Ga on In's site next to a vacancy of In in bixbyite In2O3 (space group Ia-3) (charge 0, spin 1/2, on the In site with 6 O at a mean 2.19 Å and the In site with 6 O at a mean 2.19 Å, about C1 symmetry, nucleus: In with 6 O at 2.10 to 2.47 Å, 3.33 Å from the atom with the most spin) was studied in PBEsol on HSE06 geometries, where its ¹¹⁵In nuclear quadrupole coupling constant equals 267 MHz and its local spin population from Voronoi analysis equals 0.000 electrons.